Simulation summary

RhSnTe (space group P21/c), (110) surface, 8.8 Å film
functional: PBEsol
electron work function: 4.70 eV

TiZrSe₂Te₂ (space group P2/m), 2D sheet, 1 layer
functional: TASK
electron work function: 4.94 eV